compound; space group; case; functional; remark; result
Pca2_1 HfO₂ (111) slab in vacuum (10 cation layers); -; polar axis c, with 1 × (OH⁻ added on the positive face and H⁺ added on the negative face) per 45 Å² cell; one-shot HSE06 on r²SCAN+rVV10 orbitals and geometries; "this method missed its lab check; sensitive to the arrangement of H; the k-mesh can miss a band edge"; "ionisation potential from the bulk valence band maximum at the positively polarised face 7.95 eV; ionization energy from the bulk VBM at the negative polar surface 7.10 eV"
V_N–2H complex near the interface of Si₃N₄ on the polar Al₀.₂₅Ga₀.₇₅N faces; -; 1.4 Å into the Al0.25Ga0.75N from interface 1, the metal face, (0001), of Al0.25Ga0.75N against Si3N4; HISS; "one site in one model; its depth differs with its charge; the same calculation in HSE06 missed its lab check"; +1/-1 trap level above the Al₀.₂₅Ga₀.₇₅N valence band edge 4.06 eV
one additional Ar atom incorporated in an amorphous TiSi matrix; -; mean over cells, without zero-point energy; r²SCAN; "not checked against measurements; a site's energy may be too low, if the glass itself settled; a most stable site has a host atom moved to another place, and a lower one may have been missed; the chain of hops may not join up in DFT; for H in metallic glasses such barriers are mostly above the measured ones; a learned potential made the glass"; Ea,diff 3.20 eV
zinc-blende AlAs; -; Ni_{Al} center, neutral, 3 unpaired electrons, 1e20 defects/cm³; PBEsol (partly with r²SCAN force constants) + T-matrix and Boltzmann transport; "the same calculation in r2SCAN missed its lab check; leaves out scattering by the defect's spin or reorientation"; "mean inverse phonon lifetime at 0.5 THz from defect-induced force-constant changes alone 0.014 ns⁻¹; mean inverse phonon lifetime at 1 THz from defect-induced force-constant changes alone 0.25 ns⁻¹; mean inverse phonon lifetime at 1.5 THz from defect-induced force-constant changes alone 1.4 ns⁻¹; mean inverse phonon lifetime at 2 THz from defect-induced force-constant changes alone 4.3 ns⁻¹; mean inverse phonon lifetime at 3 THz from defect-induced force-constant changes alone 23 ns⁻¹; mean inverse phonon lifetime at 4 THz from defect-induced force-constant changes alone 40 ns⁻¹"
polar Pca2₁ phase of Hf₀.₅Zr₀.₅O₂ with 6.25 cat.% Ba and 12.5 cat.% Nb; -; stress-free, one quasi-random Hf13Zr13Nb4Ba2O64 cell, single domain, axis 1 the long one and 3 along the polarization as counted from fluorite; r²SCAN+rVV10; not checked against measurements; "piezoelectric modulus e33 -1.48 C m⁻²; piezoelectric modulus e31 -2.33 C m⁻²; piezoelectric modulus e32 -2.28 C m⁻²; piezoelectric modulus e15 -0.34 C m⁻²; piezoelectric modulus e24 0.64 C m⁻²"
gaseous Sn(NMe2); -; name: (dimethylamido)tin; binary-encounter-Bethe (BEB) theory on G0W0 levels//ωB97X-D3(BJ); not checked against measurements; "rate coefficient for ionization by electron impact (Maxwell–Boltzmann distribution, k_BT_e = 2 eV) 1.7e-15 m³/s; rate coefficient for ionization by electron impact (Maxwell–Boltzmann distribution, k_BT_e = 3 eV) 7.6e-15 m³/s; rate coefficient for ionization by electron impact (Maxwell–Boltzmann distribution, k_BT_e = 5 eV) 3.2e-14 m³/s; rate coefficient for ionization by electron impact (Maxwell–Boltzmann distribution, k_BT_e = 10 eV) 1.2e-13 m³/s"
diamond cubic Si; -; (N_{Si}–Sn_{Si}) defect complex, net spin 0 μB at charge +1 and 1 μB at charge 0; HISS; such values missed their lab check; "PL FWHM (0 K, electron capture, initial charge +1) 0.06 eV; FWHM at 0 K of the luminescence from hole capture by a centre of charge 0 0.17 eV"
Ge–O bond breaking by HF(aq) in the oxide of SiGe modeled as a Ge(OH)₃-OSiH₃ cluster; -; 1 further explicit water, etchant at 1 mol/L, associative path; LC-ωPBE-D3(BJ)/SMD//B3LYP-D4; this method missed its lab check; "Δ‡G at 25 °C (greatest increase from the reactants or any preceding local minimum) 51.4 kJ/mol; per-bond log10 TST rate (rate in s⁻¹) for 1 M etchant at T = 25 °C 3.8"
wurtzite GaN; P63mc; Ta on Ga's site, charge +1, spin 1/2, about Cs symmetry, nucleus: Ga with 4 N at 1.94 to 1.98 Å, 3.31 Å from the atom with the most spin; DD-PBE0 on HSE06 geometries; -; "⁶⁹Ga quadrupolar coupling constant CQ 8.42 MHz; site spin magnetisation (Voronoi-cell integration) 0.017 electrons"
gas-phase reaction Al(CH3CH(CH3)O)(CH3)2 + SiF(OSiH3)3 → Al(CH3CH(CH3)O)(CH3)F + Si(CH3)(OSiH3)3; -; "second reactant: a molecular model of a fluoride; surface modeled: silica"; ωB97X-D3(BJ); -; "ΔS_rxn at 298 K and 1 bar -26.8 J/(mol K); ZPE contribution to the enthalpy of reaction 4.2 kJ/mol"
chlorinated α-Al₂O₃(0001) (5.1 nm⁻² terminal Cl, 5.1 nm⁻² bridging OH); -; reaction O-H* + ZrCl4 → O-ZrCl3* + HCl (first ligand exchange), 1.37 nm² cell; transition-state theory on HSE06-D3(BJ)//r²SCAN+rVV10; r2SCAN+rVV10 missed its lab check on barriers; "base-10 log of the elementary-step rate constant, in s⁻¹, from the adsorbed initial state at 300 °C -3.5; base-10 log of the elementary-step rate constant, in s⁻¹, from the adsorbed initial state at 400 °C -1.1"
amorphous Ga-Zn oxide (Ga:Zn = 5:1); -; O atom (neighbours Ga at 1.83 Å (which has 4 O), Ga at 1.96 Å (5 O), Ga at 1.97 Å (5 O)), defect-free, quenched sample 7, 1 eV broadening, energy scale calibrated to ZnO's measured peak; LAK with a full core hole on r²SCAN geometries; "not checked against measurements; a learned potential made the glass"; "O K-edge absorption intensity at the top of peak 1 of 2 (as a cross section) 1.00 Mb; O K-edge XAS peak cross-section (peak 2 of 2) 0.76 Mb"